Calculated properties

Ba$_{2}$ZnAsN (P2$_{1}$/m), calculated at 600 K by r²SCAN+rVV10 => lattice contribution to the thermal conductivity 1.3 W/mK, phonon thermal conductivity of the isotopically pure crystal 1.3 W/mK, lattice thermal conductivity of a polycrystal with 100 nm grains 1.1 W/mK, lattice contribution to the thermal diffusivity 0.82 mm²/s, volumetric heat capacity at constant volume 1.58 MJ/(m³ K), heat-capacity-weighted anharmonic linewidth (% of frequency) 5.4
MnCu3 (Pm-3m) by r²SCAN => Raman efficiency of the strongest peak 0 ×10⁻⁹ per cm per sr, total Raman efficiency S$_{tot}$ 0 ×10⁻⁹ per cm per sr